Q: What does LDA give for In$_2$Ga$_2$AlAs$_2$Sb$_3$ [Cm, monoclinic]?
A: The formation energy referenced to the Cm phases of Ga$_4$AlAs$_2$Sb$_3$ and In$_4$AlAs$_2$Sb$_3$ is 3.570 meV atom⁻¹.